Calculated properties

Formula; Symmetry; System; Theory; Remark; Result; experimental value
magnesium lanthanum molybdenum oxide (MgLa2MoO6); C2/m; antimony-on-magnesium substitution, 1 in 4; DFT (PBEsol); -; "N(E) within ~0.4 eV of E_F 0.297 states/eV per atom; spin polarization near the Fermi level 95.29 %; total spin magnetic moment of the cell 9 μ_B; max. atomic spin moment m_s 1.283 μ_B"; -
LaNi4Au; P-6m2; neutral Ni vacancy (6-fold site), 36-atom cell; DFT (r2SCAN); -; "N(E) within ~0.4 eV of E_F 0.797 states/eV per atom; spin polarization near the Fermi level -48.04 %; total spin magnetic moment of the cell 7.386 μ_B; max. atomic spin moment m_s 0.447 μ_B"; -
AgCuFe2O4; P-6m2; -; DFT (PBEsol); doubtful: it relaxed to a cell whose proportions differ from the given one's by over 8%; "N(E) within ~0.4 eV of E_F 0.645 states/eV per atom; spin polarization near the Fermi level -83.30 %; max. atomic spin moment m_s 0.980 μ_B"; -
L12 TaRh3; Pm-3m; strontium-on-tantalum substitution, 1 in 8; r2SCAN+SOC; -; N(E) within ~0.4 eV of E_F 0.642 states/eV per atom; -
Mn-Sn compound MnSn2; I4/mcm; -; DFT (r2SCAN); -; "N(E) within ~0.4 eV of E_F 0.587 states/eV per atom; spin polarization near the Fermi level -36.05 %; max. atomic spin moment m_s 3.772 μ_B"; ordered moment 2.33 μB (for Mn)
calcium nickel carbide (Ca2NiC2); P-3m1; neutral carbon vacancy, 30-atom cell; hybrid DFT (HSE06); -; N(E) within ~0.4 eV of E_F 0.425 states/eV per atom; -
Ru-Co-Pt-Al compound Ru2CoPtAl4; Cmmm; neutral platinum-on-ruthenium antisite defect, 32-atom cell; DFT (r2SCAN); -; "N(E) within ~0.4 eV of E_F 0.267 states/eV per atom; spin polarization near the Fermi level 4.48 %; total spin magnetic moment of the cell 2.312 μ_B; max. atomic spin moment m_s 1.053 μ_B"; -
barium magnesium nitride (BaMgN4); C2; -; DFT-LDA; -; N(E) within ~0.4 eV of E_F 0.534 states/eV per atom; -
SrCaAuSi3; Fmmm; Sb substituting for Si (site 1 of 2), 1 in 12; hybrid DFT (HSE06); -; N(E) within ~0.4 eV of E_F 0.190 states/eV per atom; -
Ga4Al4N7As; Cm; neutral O interstitial, 32-atom cell; r2SCAN-L; -; N(E) within ~0.4 eV of E_F 0.003 states/eV per atom; -
V-Cu compound V3Cu; Pm-3n; manganese-on-vanadium substitution, 1 in 24; DFT (PBEsol); -; "N(E) within ~0.4 eV of E_F 1.349 states/eV per atom; spin polarization near the Fermi level 1.00 %; total spin magnetic moment of the cell 2.628 μ_B; max. atomic spin moment m_s 0.325 μ_B"; -
Mg-Pt-Zn-Ga compound MgPt2Zn2Ga2; R-3m; -; v2-sregTM; -; N(E) within ~0.4 eV of E_F 0.266 states/eV per atom; -